DFT results

Boltzmann equation in the hybrid HSE06, with Sb's mass set to 74.9 run on CuAl3Sb2Se2 [P-4m2], temperature: 300, grain: 20, mass of: Sb, mass: 74.9 finished: coherence fraction κ_C/κ_L at 300 K (HSE06 phonon BTE, one element's mass changed) = 1.37 %, Γ_4ph/Γ_total of heat-carrying modes (300 K, BTE, HSE06, modified mass for one element) = 14.9 %, MFP above which phonons carry half of the heat at 300 K (HSE06 Boltzmann transport, mass of one element altered) = 132.4 nm, lattice thermal conductivity along the a axis at 300 K from the Boltzmann transport equation using HSE06, with the mass of one element altered = 7.75 W m-1 K-1, lattice thermal conductivity along the b axis at 300 K from the Boltzmann transport equation in HSE06 with the atomic mass of one element changed = 7.75 W m-1 K-1, HSE06 phonon thermal conductivity in the c direction at 300 K from the Boltzmann transport equation with the mass of one atomic species changed = 4.38 W m-1 K-1
Boltzmann equation in the hybrid HSE06, with Al's mass set to 69.7 run on ZnAl2Te4 [I-4], temperature: 300, mass of: Al, mass: 69.7 finished: coherence fraction κ_C/κ_L at 300 K (HSE06 phonon BTE, one element's mass changed) = 0.68 %, Γ_4ph/Γ_total of heat-carrying modes (300 K, BTE, HSE06, modified mass for one element) = 9.2 %, MFP above which phonons carry half of the heat at 300 K (HSE06 Boltzmann transport, mass of one element altered) = 105.8 nm, lattice thermal conductivity along the a axis at 300 K from the Boltzmann transport equation using HSE06, with the mass of one element altered = 5.28 W m-1 K-1, lattice thermal conductivity along the b axis at 300 K from the Boltzmann transport equation in HSE06 with the atomic mass of one element changed = 5.28 W m-1 K-1, HSE06 phonon thermal conductivity in the c direction at 300 K from the Boltzmann transport equation with the mass of one atomic species changed = 6.53 W m-1 K-1